DFT results

InGaZnO₄ (amorphous), Zn atom (bonded to 4 O; 3.81 Å from the defect) at an O vacancy (charge 0; the missing O was bonded to 2 In and 2 Zn; nearest metals In at 1.4 Å, Zn at 1.8 Å, In at 2.4 Å, Zn at 2.8 Å and In at 3.8 Å) / r²SCAN (remark: such values missed their lab check; a learned potential made the glass) / ⁶⁷Zn quadrupole coupling constant (C_Q): 36.1 MHz / asymmetry parameter of the nuclear quadrupole interaction: 0.23